Within rev-vdW-DF2//r2SCAN+rVV10, Cl adsorbed on the clean m-ZrO<sub>2</sub>(-111) surface (adsorbate surface density 0.75 × 10¹⁸ m⁻²) (remark: not checked against measurements) is found to have an adsorption energy (negative if bound) of -1.46 eV and an adsorption energy (against half a free Cl2 molecule) of -0.04 eV. the gas-phase ion-pair formation e⁻ + SnH3(vinyl) → SnH3⁻ + C2H3⁺ + e⁻ was studied in PBE0-D3(BJ)//ωB97X-D3(BJ) (remark: not checked against measurements), where its thermochemical threshold energy at 0 K equals 9.99 eV. dissociative electron attachment to gas-phase Mg(O<sub>2</sub>CH)<sub>2</sub> forming O<sub>2</sub>CH⁻ and Mg(O<sub>2</sub>CH) was studied in r2SCAN-D4//ωB97X-D3(BJ) (remark: not checked against measurements), where its thermochemical threshold energy at 0 K equals 2.07 eV. Within HSE06 ΔSCF on r2SCAN+rVV10 geometries, a surface Al atom (bonded to 5 O, and to O of the adsorbate; 1.9 Å below the adsorbate-free surface's top heavy atom) beside intact adsorbed MeSO3H on non-crystalline Al<sub>2</sub>O<sub>3</sub> carrying 7.2 OH per nm² of surface (adsorbed at a surface density of 0.90 × 10¹⁴ per cm²) (remark: its lab check passed, but had no case like this; one small patch, and a learned potential made the glass; the surface is metastable, as it has a lower form; at best metastable, as a reacted form is lower) is found to have a core-level Al 2p3/2 binding-energy shift (relative to the substrate's own line) of 0.93 eV. Within rev-vdW-DF2, Mo(cyclo[CCHCHCHCHCH]) adsorbed on Si-terminated tetragonal MoSi2(112) is found to have a net Bader charge on the adsorbate of -0.41 e, a work function change on adsorption (one adsorbate per 1.24 nm²) of -0.62 eV and a highest harmonic wavenumber of the adsorbate of 3111 cm-1. Within CCSD(T)//ωB97X-D3(BJ), the gas-phase dissociative electron attachment e⁻ + TiClBr2 → TiClBr + Br⁻ (remark: not checked against measurements) is found to have a thermochemical threshold energy at 0 K of 0.59 eV. Within PBEsol, the band of the skeletal bend at N bonded to two C and Si (mixed with the motion of the slab's own bonds; skeletal bend at Si bonded to N and three Si; the lower in wavenumber of 2 such; one mode per cell) at the reacting site after the step Hf(NEtMe)4 → Hf(NEtMe)3* + NEtMe* on Si(100)-p(2×2) (clean, buckled dimers) (slab model with a cell area of 1.2 nm²) (remark: not checked against measurements; the product may have lower forms; less sure, as it couples to atoms that were held; rough, from few k-points) is found to have an infrared intensity (per cell, summed over both in-plane directions) of 1.7 km/mol. an isolated HfO<sub>2</sub>(011) slab of 5 cation layers cleaved from the bulk polar orthorhombic Pmn21 phase (orientation given for a 3.4 × 5.1 × 3.8 Å bulk cell, fluorine added as F⁻ to the positive face and substituted for oxygen on the negative face, 1 per face per 43 Å² cell) was studied in r2SCAN+rVV10 (remark: not checked against measurements; includes the effect of the field from its faces' net charge; it may have no barrier to the lower form; rough, as the bare film leaves this phase; only metastable), where its energy change from the bare film (per pair of charges put on the faces, taking up HF and giving off H2O, negative if favorable) equals -0.780 eV. Within r²SCAN, an O atom (bonded to 2 Ga and 1 Zn; 2.88 Å from the defect) at interstitial H (charge -1; as H on metal; nearest metals Zn at 1.6 Å, In at 2.1 Å, Ga at 2.4 Å, Ga at 3.1 Å and Ga at 3.2 Å) in amorphous mixed oxide of indium, gallium and zinc in the atomic proportions 1:3:2 (remark: such values missed their lab check; a learned potential made the glass; usually not the lowest form at this charge; includes a lasting rearrangement of the glass) is found to have a quadrupole coupling C_Q of ¹⁷O of 5.23 MHz and a field-gradient asymmetry η of 0.66. Within r²SCAN, Pd2Si (P-62m) (r2SCAN structure) is found to have a product ρλ of resistivity and mean free path (constant mean free path, along a) of 21.9 ×10⁻¹⁶ Ω m², a product ρλ of resistivity and mean free path (constant mean free path, along c) of 14.3 ×10⁻¹⁶ Ω m² and a product ρλ of resistivity and mean free path (constant mean free path, from the conductivity's mean over directions) of 18.6 ×10⁻¹⁶ Ω m². tungsten substituted for silicon at the (011) twin boundary in C54-structured TiSi<sub>2</sub> (area per solute 1.13 nm², axis convention a < b < c) was studied in PBEsol (remark: not checked against measurements), where its Rice-Wang change in the work of separation per solute atom (negative if embrittling) (solute at its most stable site on either fracture surface) equals -0.81 eV. Si on Ga's site in InGaZnO4 (P2/m) (with its cations ordered, in its lowest form at each charge) was studied in HSE06 (remark: not checked against measurements), where its relaxation volume (charge +1, Fermi level at the valence band top) equals -0.7 Å³, its relaxation volume (charge +1, Fermi level at the conduction band bottom) equals 3.0 Å³, its slope of the formation energy with tensile biaxial strain in the (001) plane (charge +1, Fermi level at the valence band top) equals 169 meV/% and its slope of the formation energy with tensile strain under uniaxial stress along [100] (charge +1, Fermi level at the valence band top) equals 33 meV/%. Within r2SCAN+rVV10, the band of the wag of CH2 bonded to C and N (2 modes per cell) at the reacting site after the step O-H* + O-Hf(NEtMe)3* → (O)2Hf(NEtMe)2* + HNEtMe (earlier: Hf(NEtMe)4 binds at O-H and loses NEtMe as HNEtMe) on amorphous SiO<sub>2</sub> surface carrying 4.1 × 10¹⁴ OH/cm² (slab model with a cell area of 1.5 nm²) (remark: not checked against measurements; one small patch, and a learned potential made the glass; the product may have lower forms) is found to have an infrared intensity (per cell, field normal to the surface) of 7.2 km/mol. Within HSE06 on r2SCAN geometries, the nearest metal to an H on metal at an O vacancy holding one H (charge -1; with two electrons trapped on metals) in indium zinc oxide (amorphous, 1 In per 3 Zn) (remark: such values missed their lab check; a learned potential made the glass; most sites may ionize in a larger cell; some sites include a lasting rearrangement of the glass; most sites are probably less stable than at charge +1) is found to have a size of the quadrupole coupling C_Q of ⁶⁷Zn (mean over 8 sites where that is Zn) of 23.1 MHz, a size of the quadrupole coupling C_Q of ⁶⁷Zn (lowest of 8 sites where that is Zn) of 14.7 MHz, a size of the quadrupole coupling C_Q of ⁶⁷Zn (highest of 8 sites where that is Zn) of 34.9 MHz and a scatter (1σ) of the size of the quadrupole coupling C_Q of ⁶⁷Zn (over 8 sites where that is Zn) of 7.0 MHz. Within TASK, O-vacancy defect near the interface of an amorphous HfO<sub>2</sub> film on amorphous Al<sub>2</sub>O<sub>3</sub> (distance to interface 2 = 0.5 Å, in a-Al<sub>2</sub>O<sub>3</sub>, nearest neighbors 2 × Al, 1 × Hf) (remark: one site in one model; a metastable level in HSE06; the same calculation in HSE06 missed its lab check) is found to have a transition level above valence band of amorphous HfO2 (+1/0) of 2.52 eV. (3-aminopropyl)triethoxysilane adsorbed on clean W(110) surface (1.13 nm² periodic slab model) was studied in rev-vdW-DF2//r2SCAN+rVV10 (remark: this method missed its lab check on desorption), where its molecular adsorption energy (negative if bound) equals -2.46 eV.